DFT results

amorphous SiO2 with 4.1×10¹⁴ OH/cm², tetrakis(tert-butoxo)hafnium adsorbed on a full inhibitor layer of trimethoxy(propyl)silane (bound by Si(nPr)(OMe)3 + H* → SiC5H13O2* + CH4O; 2.8 per nm²), less one molecule per cell,, 10 Pa gas pressure, 1.45 nm² cell by transition-state theory on rev-vdW-DF2//r2SCAN+rVV10 (remark: not checked against measurements; crowded by its periodic images; one patch of a glass that a learned potential made; the slab has a lower form; with estimated vibrations) => log10(θ) at adsorption-desorption equilibrium for the intact molecule, 250 °C, reactions ignored -9.3